{"compound": "amorphous InGaZnO4 (cooled at 270 K/ps)", "system": "O atom (bonded to 3 In; 2.77 Å from the defect) at an O vacancy holding one H (charge +1; as H on metal; the missing O was bonded to 2 In, 1 Ga and 1 Zn; nearest metals Ga at 1.8 Å, In at 2.2 Å, In at 2.3 Å, Zn at 2.4 Å and In at 3.6 Å)", "method": "DFT-r2SCAN", "remark": "not checked against measurements; a learned potential made the glass; without the cell's charged background, about 0.2 eV higher per unit of positive charge; with the core hole its sign may differ", "initial-state chemical shift of the O 1s binding energy from its mean in the defect-free film [eV]": -0.09, "initial-state contribution to the O 1s binding energy shift, referenced to the same atom with no defect present [eV]": 0.31}